Calculated properties

We ran RPBE on diffusion of the pair of substitutional S and a vacancy on Al sites along the Σ5 (310)[001] symmetric tilt grain boundary in CsCl-type RhAl (remark: not checked against measurements) and found that its defect formation energy at the boundary minus that of the same defect in bulk RhAl is -2.18 eV.